compound & space group & system & method & result \\
\hline
Be$_3$BaO$_4$ & P6$_3$22, No. 182 & - & r²SCAN & ρ 4.39 g/cm^3; energy relative to the most stable decomposition products 9 meV per atom; E$_{coh}$ 6.04 eV atom⁻¹ \\
Tc$_2$TlO$_8$ & P-1, No. 2 & (001)-oriented surface & band alignment in G0W0 (on r2SCAN's bands) & IP (G0W0, most stable surface) 9.51 eV; depth of the G0W0 quasiparticle conduction band edge below the vacuum level 5.68 eV \\
Al$_6$Dy$_5$LaO$_{18}$ & Pmc2$_1$, No. 26 & (001)-oriented surface & r²SCAN & specific surface energy 1.73 J m⁻² \\
IrB & Cmcm, No. 63 & (100)-oriented surface & learned potential, on a structure that it relaxed and DFT didn't & MLIP adsorption energy of H (MLIP-relaxed structure, no DFT relaxation) -0.47 eV; MLIP adsorption energy of S (MLIP-relaxed structure, no DFT relaxation) -0.56 eV; MLIP adsorption energy of Cl (MLIP-relaxed structure, no DFT relaxation) -1.17 eV; ML-potential ΔE$_{ads}$(CO) on the ML-relaxed, not DFT-relaxed, structure -0.78 eV; MLIP adsorption energy of F (MLIP-relaxed structure, no DFT relaxation) -1.36 eV; MLIP adsorption energy of P (MLIP-relaxed structure, no DFT relaxation) -0.12 eV \\